DFT results

Crystal	Symmetry	Case	experiment	Method	Remark	Result
hexagonal lanthanum oxysulphide (11-20)	-	8.0 Å thick layer	-	PBEsol	-	ionization energy 4.23 eV
ordered Pt2Ge0.5Si0.5 (100)	C2/m	13.3 Å thick layer	-	LDA	doubtful: it includes the strain energy of another functional's geometry	γ_surf 1.46 J/m²
CdNi3O4	-	free-standing 2D crystal	-	PBE	doubtful: the cell and its end members may not have kept one structure	E_mix (reference: NiO and CdO sheets of the same type) 58.10 meV atom⁻¹
wurtzite aluminium nitride	-	-	a = 3.112 Å (wurtzite), density = 3.3 g/cm³ (ceramic, 99% purity)	PBE	-	lattice constant a 3.132 Å; lattice parameter c 5.024 Å; ρ 3.189 g cm⁻³; mean nearest-neighbor separation 1.904 Å; shortest interatomic contact 1.904 Å
2H-copper indium oxide (11-20)	P6_3/mmc	8.4 Å thick layer	-	LDA	-	ionization energy 5.06 eV
VMoB4	Pmmm	neutral antisite vanadium on the molybdenum sublattice, calculated in a cell of 24 atoms	-	PBEsol	-	mean outward NN displacement Δr around the defect -0.031 Å; max. displacement of host atoms 0.036 Å
CrPCl	P3m1	free-standing 2D crystal, 2-layer stack	-	HSE06	-	maximum site-projected spin moment 2.914 Bohr magnetons
BiInAsSb	R3m	-	-	PBEsol	-	mean atomic volume 26.9 Å³/atom
Nb4NiSi	P4/mcc	platinum dopant on a nickel site, 1 of 4 replaced	-	RPBE	-	electronic density of states near the Fermi level (within about 0.4 eV) 0.852 states/eV per atom
cubic indium(III) nitride (110)	-	5.3 Å thick layer	-	PBEsol	-	ionization energy 5.22 eV
zinc(II) sulfide	P3m1	selenium dopant on a sulfur site, 1 of 18 replaced	-	SevenNet-0 (machine-learned potential)	-	ΔE_sub 0.25 eV
diaspore-type ScHO2	-	neutral hydrogen vacancy, 32-atom simulation cell, with respect to the elemental phases	-	SevenNet-0 (machine-learned potential)	-	formation energy 2.38 eV